Computed values

Within r2SCAN+U, BaSrCu₁₂O₈ in #152 is found to have a shear modulus G of 10 GPa and an E of 28 GPa. MgGaAlO4 in Imma was studied in r²SCAN, where its shear modulus G equals 113 GPa and its E equals 284 GPa. Within r²SCAN, Mn₃Al₅N₈ in #156 is found to have a shear modulus G of 66 GPa and an E of 178 GPa. Within r²SCAN, ScGe₃ in #63 is found to have a shear modulus G of 62 GPa and an E of 150 GPa. Within r2SCAN+rVV10, NaSi₃As₃ in #55 is found to have a shear modulus G of 22 GPa and an E of 55 GPa. Within r2SCAN+rVV10, LiAg₃Te in #129 is found to have a shear modulus G of 14 GPa and an E of 38 GPa. Within r²SCAN, V₂MoRu in #225 is found to have a shear modulus G of 123 GPa and an E of 319 GPa. Within r2SCAN+U, GeW2O6 in P42/mnm is found to have a shear modulus G of 86 GPa and an E of 231 GPa.